DFT-PBEsol predicts that Ga5N2P2Sb (R3m) has a bulk modulus B_0 of 84 GPa.

PET-OMAD-S (machine-learned potential) gives a sulfur-on-antimony substitution in HgPSb (No. 156) (on 1 of 9 sublattice sites) a substitution energy E_sub of 0.56 eV.

DFT (r2SCAN) predicts that a sulfur-on-oxygen substitution (5-fold site) in CrLiO4Rb (No. 173) (on 1 of 24 sublattice sites) has a calculated largest energy gap near the Fermi level of 2.455 eV and a calculated occupied-unoccupied gap of 2.455 eV.

DFT (r2SCAN) predicts that Cl6KV (No. 44) (remark: doubtful) has a harmonic mean of the directional hole effective masses of 1.524 m₀.